| Formula | Space group | Method | Remark | Energy of formation [eV per atom] |
|---|---|---|---|---|
| Rh2ZnGa | P4/mmm, No. 123 | RPA@r2SCAN | - | -0.65 |
| ZrHgTe2 | R-3m, No. 166 | AM05 | doubtful: it relaxed to a cell whose proportions differ from the given one's by over 8% | -0.60 |
| CsGeAs | P3m1, No. 156 | RPA@r2SCAN | - | -0.32 |
| CdPbSSe | P-6m2, No. 187 | GGA-PBEsol | - | -0.49 |
| ZrIrAuZn | I-4m2, No. 119 | PET-OMat-S (machine-learned potential) | - | -0.51 |
| ordered La3Zn1.5Cd0.5 | Amm2, No. 38 | GGA-PBEsol | - | -0.22 |
| KBaSeBr | P4/mmm, No. 123 | GGA-PBEsol | - | -1.91 |
| Sc3In3GaN7 | R3m, No. 160 | r2SCAN+D3(BJ)-ATM | doubtful: it includes the strain energy of another functional's geometry | -0.96 |
| HgTlAlSeTe3 | P1, No. 1 | mBEEF | - | -0.38 |
| NaSnP | P3m1, No. 156 | PET-OMat-S (machine-learned potential) | - | -0.32 |
| MgZn4Se3Te2 | Cm, No. 8 | r2SCAN+SOC | doubtful: it includes the strain energy of another functional's geometry | -0.83 |
| Mn3Co5RuBi3 | Imm2, No. 44 | HSE06 | - | 0.04 |
| ordered Ta0.5Nb0.5N | P-6, No. 174 | LDA | - | -1.57 |
| Ti4WRu3 | P4/mmm, No. 123 | r²SCAN | - | -0.62 |
| Lu2Mn3NiGa4 | C222, No. 21 | LDA | not the ground state; doubtful: it includes the strain energy of another functional's geometry | -0.25 |
| LaYO3 (lanthanum yttrium oxide) | P-6m2, No. 187 | HSE06 | - | -3.45 |
| Ta2Zr3VN6 | P-6m2, No. 187 | optPBE-vdW | - | -1.43 |
| Zn2SbTe | Amm2, No. 38 | rev-vdW-DF2 | - | -0.03 |
| TiMoCN | R-3m, No. 166 | GGA-PBEsol | - | -0.79 |
| chalcopyrite magnesium germanium arsenide | - | LDA | - | -0.24 |
| KAuC2 | P4/mmm | LDA | - | 0.30 |
| ZrTiZnN | P2/m, No. 10 | GGA-PBEsol | - | -1.05 |
| HfTiAu | P4/nmm | GGA-PBEsol | - | -0.41 |
| Cd5ZnS2Te4 | P3m1, No. 156 | AM05 | - | -0.38 |
| Sc4TiNbIn6 | I4/mmm, No. 139 | WC | doubtful: it includes the strain energy of another functional's geometry | -0.34 |
| MgSc2SiO6 | R-3 | MACE-MPA-0 (machine-learned potential) | - | -3.20 |
| MoIr | P4/mmm, No. 123 | HSE06 | - | -0.34 |
| InBPAs | Pmm2, No. 25 | HSE06 | doubtful: it includes the strain energy of another functional's geometry | 0.07 |
| Ti4SiCN2 | Pmm2, No. 25 | GGA-PBEsol | - | -0.86 |
| Sc3ZnAl3Ge2 | P-62m | r²SCAN | - | -0.63 |
| Ba2Sr3Pd | Immm, No. 71 | r2SCAN+SOC | - | -0.23 |
| Mg4AuCu | I422, No. 97 | r2SCAN+SOC | - | -0.30 |